[rev-vdW-DF2] RuCl2(CO)3(a) → RuCl2(CO)2(a) + CO(a) on Ru(0001) precovered with 7.9 × 10¹⁴ NH/cm², surface cell area 1.02 nm² (remark: the barrier may be too high, as the path starts above the reactants' lowest state; the layer rearranges into a higher form than its reference, and a lower one may exist): Ru-C separation at the saddle point for the dissociating bond = 2.20 Å, ν_imag of the transition state (magnitude, slab frozen) = 103 cm^-1, q_Bader(ads) at the TS = -1.38 e, ZPE(TS) − ZPE(reactant state) = -0.03 eV